Calculated properties

According to r2SCAN, Y3FeC4 (space group Immm) has an electrons per atom (filled shells, Y 4d) of 2.0, a band centre from the Fermi level (filled shells, Y 4d) of -3.16 eV, an electrons per atom (filled shells, Fe 3d) of 6.5, a band centre from the Fermi level (filled shells, Fe 3d) of -3.07 eV, an electrons per atom (filled shells, C 2p) of 3.3 and a band centre from the Fermi level (filled shells, C 2p) of -4.30 eV. At the r2SCAN level, Mg7Ir2Au2 (space group No. 2) shows an electrons per atom (filled shells, Ir 5d) of 8.6, a band centre from the Fermi level (filled shells, Ir 5d) of -2.58 eV, an electrons per atom (filled shells, Au 5d) of 9.8 and a band centre from the Fermi level (filled shells, Au 5d) of -5.12 eV. At the r²SCAN+rVV10 level, plutonium(III) bromide (space group No. 12) shows an electrons per atom (filled shells, Pu 6d) of 1.9, an electrons per atom (filled shells, Pu 5f) of 5.2, a band centre from the valence band top (filled shells, Pu 5f) of -0.91 eV, an electrons per atom (filled shells, Br 4p) of 5.2 and a band centre from the valence band top (filled shells, Br 4p) of -2.95 eV. According to r2SCAN, La2AgGa (space group Fm-3m) has an electrons per atom (filled shells, La 5d) of 2.1, a band centre from the Fermi level (filled shells, La 5d) of -1.81 eV, an electrons per atom (filled shells, La 4f) of 0.2, a band centre from the Fermi level (filled shells, La 4f) of -1.18 eV, an electrons per atom (filled shells, Ag 4d) of 9.7 and a band centre from the Fermi level (filled shells, Ag 4d) of -5.00 eV. According to r2SCAN, YCo2CP (space group No. 63) has an electrons per atom (filled shells, Y 4d) of 2.2, an electrons per atom (filled shells, Co 3d) of 7.8, a band centre from the Fermi level (filled shells, Co 3d) of -2.68 eV, an electrons per atom (filled shells, C 2p) of 3.2, a band centre from the Fermi level (filled shells, C 2p) of -4.37 eV and an electrons per atom (filled shells, P 3p) of 3.7. According to r2SCAN, RhIrGa4 (space group No. 141) has an electrons per atom (filled shells, Rh 4d) of 8.5, a band centre from the Fermi level (filled shells, Rh 4d) of -2.78 eV, an electrons per atom (filled shells, Ir 5d) of 8.1, a band centre from the Fermi level (filled shells, Ir 5d) of -2.99 eV, an electrons per atom (filled shells, Ga 4s) of 1.1 and a band centre from the Fermi level (filled shells, Ga 4s) of -6.94 eV. At the r2SCAN level, CaCo2P2 (space group P-3m1) shows an electrons per atom (filled shells, Co 3d) of 8.0, a band centre from the Fermi level (filled shells, Co 3d) of -2.07 eV, an electrons per atom (filled shells, P 3p) of 4.0 and a band centre from the Fermi level (filled shells, P 3p) of -4.25 eV. According to r²SCAN+rVV10, PdHfTe2 (space group No. 14) has an electrons per atom (filled shells, Te 5p) of 4.3 and a band centre from the valence band top (filled shells, Te 5p) of -2.98 eV. At the r2SCAN level, V3Se4 (space group No. 12) shows an electrons per atom (filled shells, V 3d) of 3.8, a band centre from the Fermi level (filled shells, V 3d) of -1.97 eV, an electrons per atom (filled shells, Se 4p) of 4.6 and a band centre from the Fermi level (filled shells, Se 4p) of -3.67 eV. According to r2SCAN, Y11Pt4Ga9 (space group No. 65) has an electrons per atom (filled shells, Ga 4p) of 2.3 and a band centre from the Fermi level (filled shells, Ga 4p) of -2.20 eV. At the r2SCAN level, aluminum cesium sulfate (space group No. 164) shows an electrons per atom (filled shells, Cs 5p) of 6.0, a band centre from the valence band top (filled shells, Cs 5p) of -5.44 eV, an electrons per atom (filled shells, Al 3p) of 0.8, a band centre from the valence band top (filled shells, Al 3p) of -7.42 eV, an electrons per atom (filled shells, S 3p) of 1.2 and a band centre from the valence band top (filled shells, S 3p) of -6.47 eV. According to r2SCAN, MgRu2Ga2 (space group No. 127) has an electrons per atom (filled shells, Ru 4d) of 7.7, a band centre from the Fermi level (filled shells, Ru 4d) of -2.13 eV, an electrons per atom (filled shells, Ga 4s) of 1.1, a band centre from the Fermi level (filled shells, Ga 4s) of -7.45 eV, an electrons per atom (filled shells, Ga 4p) of 2.3 and a band centre from the Fermi level (filled shells, Ga 4p) of -3.75 eV. According to r2SCAN, SrMg11Cu (space group No. 12) has an electrons per atom (filled shells, Cu 3d) of 9.9 and a band centre from the Fermi level (filled shells, Cu 3d) of -2.91 eV. At the r²SCAN+rVV10 level, Rb2NaInCl6 (space group P21/c) shows an electrons per atom (filled shells, Rb 4p) of 6.0, a band centre from the valence band top (filled shells, Rb 4p) of -8.26 eV, an electrons per atom (filled shells, In 5s) of 0.8, a band centre from the valence band top (filled shells, In 5s) of -5.88 eV, an electrons per atom (filled shells, In 5p) of 1.4 and an electrons per atom (filled shells, Cl 3p) of 5.6. According to r2SCAN, La3Pt2Si4 (space group No. 12) has an electrons per atom (filled shells, Si 3p) of 2.9 and a band centre from the Fermi level (filled shells, Si 3p) of -2.93 eV. At the r2SCAN level, Sc6RuCu (space group I4/mmm) shows an electrons per atom (filled shells, Sc 3d) of 1.9, a band centre from the Fermi level (filled shells, Sc 3d) of -1.21 eV, an electrons per atom (filled shells, Ru 4d) of 7.6, a band centre from the Fermi level (filled shells, Ru 4d) of -2.14 eV, an electrons per atom (filled shells, Cu 3d) of 9.7 and a band centre from the Fermi level (filled shells, Cu 3d) of -3.39 eV.